At the DFT (r2SCAN) level, NaTl2InF6 (Fm-3m) shows an EFG Vzz (Na) of 0.00 ×10²¹ V/m², an EFG Vzz (Tl) of 0.00 ×10²¹ V/m², an EFG Vzz (In) of 0.00 ×10²¹ V/m², an EFG Vzz (F) of 6.27 ×10²¹ V/m² and an asymmetry parameter of the electric field gradient at F of 0.00. According to DFT (r2SCAN), V6MoFe5 (Immm) has an EFG Vzz (Mo) of 0.96 ×10²¹ V/m², an asymmetry parameter of the electric field gradient at Mo of 0.40, a magnitude of CQ(Mo) of 0.509 MHz and a highest nuclear quadrupole resonance frequency of molybdenum of 0.148 MHz. At the r2SCAN+U level, BaEr2NiO5 (Immm) shows an EFG Vzz (Ba) of -11.5 ×10²¹ V/m², an asymmetry parameter of the electric field gradient at Ba of 0.69, a magnitude of CQ(Ba) of 65.4 MHz, a highest nuclear quadrupole resonance frequency of barium of 35.2 MHz, an EFG Vzz (Ni) of -13.6 ×10²¹ V/m² and an asymmetry parameter of the electric field gradient at Ni of 0.04. According to DFT (r2SCAN), La4O4(PO4)Cl (Pmn21) has an EFG Vzz (P) of 0.85 ×10²¹ V/m², an asymmetry parameter of the electric field gradient at P of 0.30, an EFG Vzz (Cl) of -5.18 ×10²¹ V/m², an asymmetry parameter of the electric field gradient at Cl of 0.42, a magnitude of CQ(Cl) of 10.2 MHz and a highest nuclear quadrupole resonance frequency of chlorine of 5.26 MHz.